Computed values

Within RPBE//r²SCAN+rVV10, the etch step (*O)3SiF + HF(g) + H2O(g) → (*O)2SiF2 + *OH + H2O(g) (HF breaking the Si-O back bond, with H2O as the proton's relay) on α-cristobalite SiO₂(101) surface with 4.9 NH₂ groups per nm² (1.63 nm² cell) (remark: r2SCAN+rVV10 missed its lab check on barriers; the surface is metastable, as it has a lower form) is found to have a transition-state energy relative to the separated reactants of 0.93 eV and a reverse barrier from the adsorbed products of 0.69 eV.
Within r²SCAN on r²SCAN+rVV10 geometries, the reaction Si-N + H2S → Si-SH + H-N of one molecule with one Si-N bond in amorphous Si2N2O (at one 1.75 Å bond picked as typical, with the attacked Si bonded to 1 O and 3 N, and the leaving N to 3 Si at angles of 87° and 134° to the bond) (remark: barely checked against measurements; a learned potential made the glass; probably about 0.2 eV too low, to judge by coupled cluster on molecules; the attacked bond doesn't fully break) is found to have an energy of the transition state with respect to the separated reactants (free molecule and glass) of 4.18 eV and a reaction barrier measured from the molecule's most stable state beside the bond of 3.70 eV.